First-principles data

We ran r2SCAN on the (100) surface of Al1 N7 Sc6 [C2/m, No. 12] (9.8 Å film) and found that its IP is 3.66 eV.
When the (11-20) surface of As2 In5 N2 Sb1 [R3m, No. 160] (8.0 Å film) is calculated with PBEsol, the IP is 4.61 eV.